Compound	Symmetry	System	Theory	Remark	Result	expt.
ZnAl4O7	C2/c, No. 15	-	HSE	-	calculated maximum gap around the Fermi energy 5.837 eV; calculated occupied-unoccupied gap 5.837 eV	-
Fr2TaCl6	Fm-3m	-	OFR2	-	density of states within about 0.4 eV of the Fermi energy 0.846 states/eV per atom	-
MgSc2Ge2	P4/mbm, No. 127	-	GGA-PBEsol	-	c33 140.5 GPa; c44 82.07 GPa; polycrystalline Poisson's ratio ν (Hill average) 0.194; polycrystalline P-wave velocity 6.164 km s⁻¹; polycrystalline transverse sound velocity 3.797 km s⁻¹; Debye temperature (elastic) 468.6 K	-
Ca2TiPt3Si4	C222	-	r²SCAN	-	density of states within about 0.4 eV of the Fermi energy 0.449 states/eV per atom	-
Sc6As2S (0 1 0) surface	C2/m, No. 12	7.4 Å film	GGA-PBEsol	-	density of states within about 0.2 eV of the Fermi energy 1.228 states/eV per atom	-
PtFe	Pmma, No. 51	-	r²SCAN	-	density of states within about 0.4 eV of the Fermi energy 0.704 states/eV per atom; spin polarization P close to the Fermi level -58.12 %; maximum site-projected spin moment 3.211 μB	PtFe (CuAuI type, P4/mmm): ordered moment 2.8 μB (for Fe, 300 K, atomically ordered)
magnesium boron nitride	P4/mmm, No. 123	Au atom occupying a Mg lattice site (Au_Mg) (5-fold site), 1 in 24	r²SCAN	-	maximum site-projected spin moment 0.153 μB	-
Ti4InC2P	P-6m2, No. 187	Ta atom occupying a Ti lattice site (Ta_Ti) (site 2 of 2), 1 in 16	r²SCAN	-	lattice parameter a 3.163 angstrom; cell length c 12.81 angstrom; mean dopant–neighbour distance over the 3 closest atoms 2.137 angstrom; atomic volume change ΔΩ/Ω0 0.255 %	-
Hf4FeSi (1 0 1) surface	P4/mcc, No. 124	6.1 Å film	GAM	-	density of states within about 0.2 eV of the Fermi energy 1.138 states/eV per atom	-
Y2Pt2In (1 0 0) surface	P4/mbm, No. 127	7.7 Å film	SCAN+rVV10	doubtful: it includes the strain energy of another functional's geometry	surface energy σ 1.70 J m-2	-
Pd2Au5Ag2	C2/m	-	r²SCAN	-	lattice parameter a 9.045 angstrom; cell length b 4.107 angstrom; cell length c 8.590 angstrom; D_calc 15.46 g/cm3; mean NN distance 2.832 angstrom; β (conventional cell) 108.0 deg	-
Zr6BiSb2O6	Fmmm, No. 69	-	MACE-MPA-0 (machine-learned potential)	-	polycrystalline transverse sound velocity 2.543 km s⁻¹; Debye temperature (elastic) 335.5 K	-
In5GaP6	C2, No. 5	-	HSE	-	enthalpy of formation -0.36 eV atom⁻¹	-
Au2AgIn2Sn	P-4m2, No. 115	-	optB88-vdW	-	density of states within about 0.4 eV of the Fermi energy 0.353 states/eV per atom	-
Zr4Ir4Si3Ge	Pm	-	GGA-PBEsol	-	atomic volume 16.0 Å^3/atom	-
Ag2Cu7	Immm, No. 71	-	EAM (force field)	-	modulus of rigidity (Hill average) 36.99 GPa; E_VRH 101.5 GPa; polycrystalline Poisson's ratio ν (Hill average) 0.372; polycrystalline P-wave velocity 4.411 km s⁻¹; polycrystalline transverse sound velocity 1.991 km s⁻¹; Debye temperature (elastic) 283.8 K	-